Computed values

Ho3Ir2Pt(10-12) surface in P-3m1 by RPBE -> DFT-RPBE N2 dissociation barrier starting from the gas-phase molecule 1.16 eV, RPBE activation energy for N2* dissociation 1.30 eV, ETS for N2 dissociation in RPBE 1.16 eV, adsorption energy of intact N2 (RPBE) -0.13 eV, RPBE dissociative adsorption energy of N2 (adjacent fragments) -0.56 eV
LaCuPb(10-12) surface in P63mc by RPBE (remark: on the Cu side of (10−12), nearest to Cu) -> DFT-RPBE N2 dissociation barrier starting from the gas-phase molecule 0.75 eV, RPBE activation energy for N2* dissociation 1.05 eV, ETS for N2 dissociation in RPBE 0.75 eV